Computed values

The reaction O-[C3H9Si]* + MoO2Cl2 → O-MoOCl2(O[C3H9Si])* at a full inhibitor layer of (dimethylamino)trimethylsilane (bound by SiMe3(NMe2) + H* → SiC3H9* + C2H7N; 2.8 per nm²) on hydroxylated wurtzite ZnO(0001), with 5.6 bridging OH per nm² (1.44 nm² cell, gas at 10 Pa) was studied in transition-state theory on HSE06-D3(BJ)//r2SCAN+rVV10 (remark: not checked against measurements; from a constrained structure, not a true saddle; other bonds change too; the polar slab has an unscreened field; the top may be a constrained point on the way into the layer; with estimated vibrations), where its log10(r_net / s⁻¹) per site at 250 °C, competing reactions neglected equals -8.5, its log10(r_net / s⁻¹) per site at 400 °C, competing reactions neglected equals -6.9 and its log10(r_net / s⁻¹) per site at 550 °C, competing reactions neglected equals -5.9.

Within optB88-vdW//r2SCAN+rVV10, the reaction Hf(NMe2)4 → HfC8H24N4(H)* (in which the surface's O-H bond parts, with what it took from the surface in brackets; Hf(NMe2)4 = tetrakis(dimethylamido)hafnium) at a full inhibitor layer of butyl(dimethylamino)dimethylsilane (bound by SiMe2(nBu)(NMe2) + H* → SiC6H15* + C2H7N; 2.5 per nm²) on non-crystalline HfO2 with 6.7 surface OH groups per square nanometer (simulation cell cross-section 1.19 nm²) (remark: not checked against measurements; one patch of a glass that a learned potential made) is found to have a transition-state level, with the zero of energy at the separated reactants of 0.32 eV and an E_a from the adsorbed state of 1.40 eV.

Within r2SCAN+rVV10, the reaction N-H* + Ru(EtCp)2 → N-Ru(EtCp)* + EtCpH (Ru(EtCp)2 = bis(ethylcyclopentadienyl)ruthenium) at a full inhibitor layer of 1,2-ethanedithiol (bound by ethanedithiol + NH2* → C2H5S2* + NH3; 3.4 per nm²) on amorphous Si3N4 with 4.3 NH2 and 4.3 NH per nm² (1.16 nm² cell) (remark: an unconfirmed saddle; one patch of a glass that a learned potential made; the reference layer relaxed to a lower form; the slab has a lower form) is found to have an atoms-in-molecules (AIM) charge of the reacting N atom at the transition state of -2.04 e, an atoms-in-molecules (AIM) charge of the reacting H atom at the transition state of 0.02 e, an atoms-in-molecules (AIM) charge of the reacting Ru atom at the transition state of 0.85 e and an atoms-in-molecules (AIM) charge of the reacting C atom at the transition state of -0.14 e.

The reaction MoH2(C5H5)* + H2 → MoH3(C5H5)* + H* (with that H on an atom that held the fragment) on methylated amorphous SiO2 (a model of SiOCH), with 2.8 Si-CH3 and 1.4 OH per nm², carrying the product of O-H* + MoCp2H2 → O-MoH2(C5H5)* + CpH (surface cell area 1.45 nm², p = 10 Pa) was studied in transition-state theory on r2SCAN+rVV10 (remark: not checked against measurements; one patch of a glass that a learned potential made; the product can fall back, so it assumes a further step that takes 1 s; the slab may have a lower form; with estimated vibrations), where its log10(r_net / s⁻¹) per site at 150 °C, competing reactions neglected equals -24.7, its log10(r_net / s⁻¹) per site at 250 °C, competing reactions neglected equals -22.1, its log10(r_net / s⁻¹) per site at 350 °C, competing reactions neglected equals -20.4 and its log10(r_net / s⁻¹) per site at 450 °C, competing reactions neglected equals -19.2.

Within rev-vdW-DF2//r2SCAN+rVV10, the reaction Ru(tmm)(CO)3 → Ru(tmm)(CO)2* + CO (Ru(tmm)(CO)3 = tricarbonyl(trimethylenemethane)ruthenium) on hydroxylated rutile SnO2(110) carrying 4.7 terminal OH per nm² and 4.7 bridging OH per nm² (simulation cell cross-section 1.29 nm²) (remark: r2SCAN+rVV10 missed its lab check on barriers; sensitive to the slab's thickness) is found to have an E_a from the adsorbed state of 1.62 eV and a transition-state level, with the zero of energy at the separated reactants of 1.18 eV.

Within transition-state theory on optB88-vdW//r2SCAN+rVV10, diethylzinc adsorbed on a full inhibitor layer of butanethiol (bound by BuSH → C4H9S* + ½ H2; 5.6 per nm²) on bare TiN(100) (1.78 nm² cell) (remark: not checked against measurements; its electronic state is in doubt; the reference layer relaxed to a lower form; with estimated vibrations) is found to have a log10 of the rate constant for non-dissociative desorption in s⁻¹ at 150 °C of 12.6.

Within transition-state theory on rev-vdW-DF2//r2SCAN+rVV10, the reaction Ru(chd)(CO)3 → Ru(CO)3* + chd* (Ru(chd)(CO)3 = tricarbonyl(1,3-cyclohexadiene)ruthenium) at a full inhibitor layer of 3-hexyne (bound by hexyne → C6H9* + ½ H2; 2.7 per nm²), less one molecule per cell, on clean Cu(111) (surface cell area 1.48 nm², p = 10 Pa) (remark: not checked against measurements; from a constrained structure, not a true saddle; the inhibitors move aside, over an unknown barrier; the top may be a constrained point on the way into the layer; with estimated vibrations) is found to have a log k (base 10, k in s⁻¹) for the surface reaction from the adsorbed state at 250 °C of 6.3.

Within transition-state theory on optB88-vdW//r2SCAN+rVV10, tetrakis(dimethylamido)hafnium adsorbed on a full inhibitor layer of 3-hexyne (bound by hexyne → C6H10*; 0.6 per nm²) on amorphous RuO2 film on Ru(0001) bearing 3.8 OH/nm² (model of the native oxide on Ru) (surface cell area 1.57 nm², p = 10 Pa) (remark: not checked against measurements; its electronic state is in doubt; one patch of a glass that a learned potential made; with estimated vibrations) is found to have a log10(equilibrium coverage) of the molecularly adsorbed species at 250 °C, as a fraction of sites and with reactions neglected of 0.0.

The reaction C6H12BO3* + H* → C6H13BO3 at a full inhibitor layer of pinacolborane (bound by HBpin + H* → BC6H12O2* + H2; 2.7 per nm²) on non-crystalline Al2O3 with 7.2 surface OH groups per square nanometer (simulation cell cross-section 1.11 nm²) was studied in transition-state theory on HSE06-D3(BJ)//r2SCAN+rVV10 (remark: r2SCAN+rVV10 missed its lab check on layers' densities and losses; one patch of a glass that a learned potential made; the slab has a lower form), where its log10(r_net / s⁻¹) per site at 150 °C, competing reactions neglected equals 2.0, its log10(r_net / s⁻¹) per site at 250 °C, competing reactions neglected equals 5.3, its log10(r_net / s⁻¹) per site at 350 °C, competing reactions neglected equals 7.3 and its log10(r_net / s⁻¹) per site at 450 °C, competing reactions neglected equals 8.5.

The reaction Ge-H* + MoCl5 → Ge-Cl* + MoHCl4 on H-passivated Ge(100)-2×1 with each dimer atom bonded to one H (simulation cell cross-section 1.28 nm²) was studied in optB88-vdW//r2SCAN+rVV10 (remark: r2SCAN+rVV10 missed its lab check on barriers; a lower path may exist), where its transition-state level, with the zero of energy at the separated reactants equals -0.41 eV.

Within transition-state theory on rev-vdW-DF2//r2SCAN+rVV10, the reaction [C6H5O]* + Hf(NMe2)4 → NMe2* + [C6H5O]Hf(NMe2)3* (Hf(NMe2)4 = tetrakis(dimethylamido)hafnium) at a full inhibitor layer of phenol (bound by phenol → C6H5O* + ½ H2; 2.7 per nm²) on clean W(110) (surface cell area 1.48 nm², p = 10 Pa) (remark: not checked against measurements; an unconfirmed saddle; with estimated vibrations) is found to have a log k (base 10, k in s⁻¹) for the surface reaction from the adsorbed state at 250 °C of -3.9.

Within transition-state theory on rev-vdW-DF2//r2SCAN+rVV10, the reaction [C2H4S2]H* + HfCl4 → [C2H4S2]HfCl3* + HCl at a full inhibitor layer of 1,2-ethanedithiol (bound by ethanedithiol → C2H5S2* + ½ H2; 3.2 per nm²) on clean Ru(0001) (surface cell area 1.57 nm², p = 10 Pa) (remark: not checked against measurements; with estimated vibrations) is found to have a log10(r_net / s⁻¹) per site at 250 °C, competing reactions neglected of 1.5.

MoO2Cl2 adsorbed on a full inhibitor layer of 3-hexyne (bound by hexyne + H* → C6H11*; 2.8 per nm²), less one molecule per cell, on wurtzite CoO(0001) with 5.7 bridging OH per nm² (a model of native cobalt oxide) (simulation cell cross-section 1.40 nm²) was studied in r2SCAN+rVV10, where its nearest-neighbor distance from the molecule's Mo to surface O equals 2.08 Å, its nearest-neighbor distance from the molecule's O to surface Co equals 1.88 Å, its height of the precursor's Mo relative to the undisturbed layer's topmost non-H atom equals -2.3 Å and its net molecular charge in the adsorbed state (Bader partitioning) equals -0.33 e.

The reaction MoOCl3* + H2 → MoHOCl2* + HCl on Cu2O(100) with 5.6 bridging OH per nm² (a model of copper's native oxide), carrying the product of O-H* + MoOCl4 → O-MoOCl3* + HCl (1.43 nm² cell, gas at 10 Pa) was studied in transition-state theory on optB88-vdW//r2SCAN+rVV10 (remark: not checked against measurements; the precursor's own reaction is doubtful), where its log10(r_net / s⁻¹) per site at 150 °C, competing reactions neglected equals -10.0, its log10(r_net / s⁻¹) per site at 250 °C, competing reactions neglected equals -7.3, its log10(r_net / s⁻¹) per site at 350 °C, competing reactions neglected equals -5.6 and its log10(r_net / s⁻¹) per site at 450 °C, competing reactions neglected equals -4.5.

Within r2SCAN+rVV10, the reaction C2H5O* + H2 → EtOH + H* at a full inhibitor layer of ethanol (bound by EtOH + OH* → C2H5O* + H2O; 4.7 per nm²) on non-crystalline Ta2O5 with 4.7 surface OH groups per square nanometer (simulation cell cross-section 1.27 nm²) (remark: an unconfirmed saddle; one patch of a glass that a learned potential made; the slab has a lower form) is found to have an atoms-in-molecules (AIM) charge of the reacting O atom at the transition state of -1.20 e.

The reaction [C6H5N]H* + HfCl4 → [C6H5N]HfCl3* + HCl at a full inhibitor layer of aniline (bound by aniline → C6H6N* + ½ H2; 3.4 per nm²) on bare W-terminated (0001) surface of WC (simulation cell cross-section 0.88 nm²) was studied in optB88-vdW//r2SCAN+rVV10 (remark: not checked against measurements; the layer has a lower form), where its ΔE, separated reactants → separated products equals 0.61 eV.

MoO2Cl2 adsorbed on a full inhibitor layer of (dimethylamino)trimethylsilane (bound by SiMe3(NMe2) + H* → SiC3H9* + C2H7N; 3.3 per nm²) on Si0.5Ge0.5(100) with Si–Ge dimers each carrying OH on the Si and H on the Ge, the OH alternating sides along the row (surface cell area 1.22 nm², p = 10 Pa) was studied in transition-state theory on r2SCAN+rVV10 (remark: not checked against measurements; one random arrangement of the alloy; with estimated vibrations), where its log10(equilibrium coverage) of the molecularly adsorbed species at 400 °C, as a fraction of sites and with reactions neglected equals -10.2.

H2 adsorbed on a full inhibitor layer of butanethiol (bound by BuSH + OH* → C4H9S* + H2O; 4.1 per nm²) on model native oxide of Mo: a-MoO3, 4.1 OH nm⁻² (simulation cell cross-section 1.46 nm²) was studied in r2SCAN+rVV10 (remark: one patch of a glass that a learned potential made), where its change in the cell's dipole moment on adsorption (positive if its positive end points outward) equals -0.01 e Å, its vibrational zero-point term in the adsorption energy equals 0.05 eV and its harmonic adsorption entropy at 250 °C and 1 bar equals -72 J/(mol K).

Within r2SCAN+rVV10, the reaction N-H* + HfCp(NMe2)3 → N-Hf(NMe2)3* + CpH (HfCp(NMe2)3 = (cyclopentadienyl)tris(dimethylamido)hafnium) on Si(100)(2×1) saturated with one NH2/H pair per dimer (all NH2 on one side of the row) (simulation cell cross-section 1.18 nm²) is found to have a Hf–N bond length of the newly formed bond in the product of 2.12 Å.

The reaction O-[C5H13O2Si]* + MoCl5 → O-MoCl4* + [C5H13O2Si]Cl* at a full inhibitor layer of trimethoxy(propyl)silane (bound by Si(nPr)(OMe)3 + H* → SiC5H13O2* + CH4O; 2.3 per nm²), less one molecule per cell, on hydroxylated m-ZrO2(-111) slab carrying 4.5 bridging OH per nm² (simulation cell cross-section 1.33 nm²) was studied in HSE06-D3(BJ)//r2SCAN+rVV10 (remark: not checked against measurements; other bonds change too), where its reaction energy before product desorption, relative to the separated reactants equals -3.02 eV.

Within transition-state theory on optB88-vdW//r2SCAN+rVV10, the reaction ZnEt2 → ZnEt* + Et* (ZnEt2 = diethylzinc) at a full inhibitor layer of butanethiol (bound by BuSH → C4H9S* + ½ H2; 5.9 per nm²), less one molecule per cell, on clean Mo(110) (surface cell area 1.54 nm², p = 10 Pa) (remark: not checked against measurements; from a constrained structure, not a true saddle; the top may be a constrained point on the way into the layer; with estimated vibrations) is found to have a log k (base 10, k in s⁻¹) for the surface reaction from the adsorbed state at 250 °C of 7.8.

The reaction MoF6 → MoF5* + F* on clean Rh(111) (surface cell area 0.99 nm², p = 10 Pa) was studied in transition-state theory on r2SCAN+rVV10 (remark: this method missed its lab check on sticking probabilities; r2SCAN+rVV10's magnetism here may be an artefact; the product can fall back, so it assumes a further step that takes 1 s), where its log10(r_net / s⁻¹) per site at 150 °C, competing reactions neglected equals -2.2, its log10(r_net / s⁻¹) per site at 250 °C, competing reactions neglected equals -2.0, its log10(r_net / s⁻¹) per site at 350 °C, competing reactions neglected equals -1.8 and its log10(r_net / s⁻¹) per site at 450 °C, competing reactions neglected equals -2.6.

Within transition-state theory on optB88-vdW//r2SCAN+rVV10, the reaction HfCpCl3 → HfCl3* + C5H5* (HfCpCl3 = trichloro(cyclopentadienyl)hafnium) on clean Co(0001) (surface cell area 0.84 nm², p = 10 Pa) (remark: r2SCAN+rVV10 missed its lab check on sticking probabilities; from a constrained structure, not a true saddle; with estimated vibrations) is found to have a log k (base 10, k in s⁻¹) for the surface reaction from the adsorbed state at 250 °C of 5.6.

Within transition-state theory on rev-vdW-DF2//r2SCAN+rVV10, the reaction SiMe3(NMe2) → SiMe3* + NMe2* (SiMe3(NMe2) = (dimethylamino)trimethylsilane) on bare β-Mo2N(001) (1.44 nm² cell, gas at 10 Pa) (remark: this method missed its lab check on sticking probabilities; its electronic state is in doubt; r2SCAN+rVV10's magnetism here may be an artefact; the path was followed in a higher electronic state; the product can fall back, so it assumes a further step that takes 1 s; the slab has a lower form; with estimated vibrations) is found to have a log10(r_net / s⁻¹) per site at 150 °C, competing reactions neglected of -0.8, a log10(r_net / s⁻¹) per site at 250 °C, competing reactions neglected of -3.5, a log10(r_net / s⁻¹) per site at 350 °C, competing reactions neglected of -5.5 and a log10(r_net / s⁻¹) per site at 450 °C, competing reactions neglected of -7.0.